Simulation summary

crystal	case	method	remark	transition-state energy for polarization switching, relative to the initial polar state [meV per formula unit]
wz-Al0.67Sc0.33N with a cation-site B concentration of 16.7%	(0001) thin film, +2% epitaxial strain, one Al24Sc16B8N48 SQS supercell, lowest unconstrained path found for ferroelectric switching of 48 f.u.	PBEsol	not checked against measurements	53.9